Q: What does DD-r2SCAN give for the point defect Pd_Si in silicon (net spin 1 μB at charge +1 and 0 μB at charge 0) (remark: the spin is unsure)?
A: The mass-weighted displacement ΔQ between the charge states (+1/0) is 2.64 amu^½ Å and the largest displacement of an atom between the charge states (+1/0) is 0.16 Å.